Calculated properties

the gas-phase dissociative ionization e⁻ + Fe(dmbd)(CO)3 → Fe(CO)3 + dmbd⁺ + 2 e⁻, dmbd: 2,3-dimethylbutadiene
functional: ωB97M-V//ωB97X-D3(BJ)
remark: not checked against measurements; the double hybrid and the other functionals disagree
thermochemical threshold energy at 0 K: 10.81 eV

gas-phase dissociative ionization e⁻ + GaMe(NEt2) → GaMe + NEt2⁺ (rearranged) + 2 e⁻
functional: CCSD(T)//ωB97X-D3(BJ)
remark: not checked against measurements
thermochemical threshold energy at 0 K: 6.71 eV